Calculated properties

crystal	space group	method	shear modulus of elasticity [GPa]	Young's modulus of elasticity [GPa]
SnHf₃C₂ MAX phase	-	r²SCAN	119	290
ordered Hf₁.₅Ti₀.₅Po	P4mm	r2SCAN+D4	29	72
Cs2Li2Ba2MgF10	I4/mmm	r2SCAN+rVV10	26	67
CaPbBi2Mn4Al2O16	P1	r2SCAN+U+rVV10	52	136
Na4Al3Ge20	Pm-3n	r2SCAN+rVV10	34	87
ZrTi8O6	P2/m	r²SCAN	116	288
MgCu₂SiSe₃S	Cm	r²SCAN	28	73
Zn₁₅Ni₁₃Co₂O₃₂H₂	Cm	r2SCAN+U	77	204
Ru₁₂Tl₁₂O₄₁	P3m1	r²SCAN	81	208
Mn₁₅Si₈O₃₂	P1	r2SCAN+U	51	135
ZrRb₂Te₃O₁₂	R-3m	r²SCAN	83	201
Fe₂YO₅	P2₁/c	r2SCAN+U	74	194